## 3C-SiC [F4̄3m], silicon monovacancy (V_Si), charge +2
HSE06 (partly with r2SCAN force constants) + T-matrix results
remark: not checked against measurements; the defect's scattering is probably a little low; a charged defect's resonance can depend on the cell's size; the change in the bonds probably reaches beyond the atoms calculated; rough, as its electronic state depends on the k-points; a lower structure may have been missed; this charge state may not be the stable one
lowest-lying phonon scattering resonance frequency, phase-shift derived, sharp or broad: 11 THz

## α-cristobalite SiO2(101) with 4.9 single silanols per nm², band of the Hf-O stretch of O bonded to C and Hf (mixed with the O-C stretch of CH3 bonded to O; 2 modes per cell) at the reacting site before the step O-Hf(OMe)3* → O-HfH(OMe)2* + H2C=O (earlier: Hf(OMe)4 monomer binds at O-H and loses OMe as MeOH), 1.6 nm² cell
rev-vdW-DF2 results
remark: not checked against measurements; less sure, as it couples to atoms that were held
IR intensity per cell from the dynamic dipole normal to the surface: 23 km/mol

## amorphous InGaZnO₄ capped with amorphous SiO₂ (model no. 2), Mg on Ga's site with added H (charge 0; 3.3 Å into the amorphous InGaZnO4 from the interface; nearest its centre are O at 1.1 Å, O at 2.0 Å and Ga at 2.0 Å) in a stack
PBEsol on HSE06 geometries results
remark: atoms' shifts narrowly missed their lab check; one small model of the interface
initial-state contribution to the defect-induced Zn 2p binding-energy shift of an atom 2.4 Å from the defect's center: 0.25 eV
initial-state contribution to the defect-induced O 1s binding-energy shift of an atom 3.0 Å from the defect's center: -0.11 eV
initial-state contribution to the defect-induced O 1s binding-energy shift of an atom 3.1 Å from the defect's center: 0.06 eV
initial-state contribution to the defect-induced O 1s binding-energy shift of an atom 3.4 Å from the defect's center: 0.08 eV
initial-state contribution to the defect-induced O 1s binding-energy shift of an atom 3.7 Å from the defect's center: 0.12 eV
defect-induced initial-state O 1s binding-energy shift for one atom 3.8 Å from the defect center (lower-valued of 2 site types at that distance): -0.52 eV

## fluorinated monoclinic HfO2(-111), with 18.3 F per nm², surface Hf atom (bonded to 4 F and 4 O; 2.2 Å below the adsorbate-free surface's top heavy atom; one of 2 alike) beside reacted SF4 (split into F3S (with no bond to the surface) and F (on Hf)), coverage 0.76 per nm²
HSE06 ΔSCF on r2SCAN+rVV10 geometries results
remark: its lab check passed, but had no case like this; the surface is metastable, as it has a lower form; other products may be lower; less sure for a transition metal in a compound
ΔEB(Hf 4f7/2) relative to the substrate line: 1.00 eV